Computed values

r²SCAN gives charge-compensated In-doped tetragonal HfO2 (P42/nmc) with In on 6.25% of cation sites and vacancies on 1.56% of O sites (epitaxially strained to the (001) plane of the polar phase at 0% biaxial strain, in its own lowest-energy orientation, single Hf30In2O63 SQS) (remark: the same calculation in r2SCAN+rVV10 missed its lab check; the tetragonal cell is distorted, and is tetragonal only on average) a total energy relative to the ferroelectric orthorhombic (Pca2_1) film of 52.9 meV per formula unit.

LDA predicts that antipolar orthorhombic (Pbca) Hf0.5Zr0.5O2 doped with 12.5 cat.% Ce (epitaxially strained to the (001) plane of the polar phase at 0% biaxial strain, in its own lowest-energy orientation, single Hf14Zr14Ce4O64 SQS) (remark: not checked against measurements) has a total energy relative to the ferroelectric orthorhombic (Pca2_1) film of -4.9 meV per formula unit.